Simulation summary

C2HfMoV in R3m
functional: PET-OMAD-S (machine-learned potential)
bulk modulus: 222 GPa

Al4AsIn2PSb4 in P3m1
functional: PET-OMAD-S+D3(BJ) (machine-learned potential)
bulk modulus: 56 GPa

ordered In0.5Ga0.5As in P3m1
functional: GGA-PBE
bulk modulus: 53 GPa

TaAgAl2 in I4/mmm
functional: PET-OMat-S (machine-learned potential)
bulk modulus: 122 GPa